r²SCAN+rVV10 gives γ-CsSnBr3 a reaction energy for loss of bromine as a solid of 1.33 eV per atom and a first-stage gravimetric bromine release capacity of 24.4 %.